Computed values

XeF2 (I4/mmm) / DFT-HSE06 / calculated minimum direct band gap 4.30 eV
Ba5In2Se6 (R-3m) / DFT-HSE06 / calculated minimum direct band gap 1.95 eV
SiS2 (I213) / DFT-HSE06 / calculated minimum direct band gap 4.17 eV
Mn2HF3 (P42/m) / r2SCAN+U / calculated minimum direct band gap 3.31 eV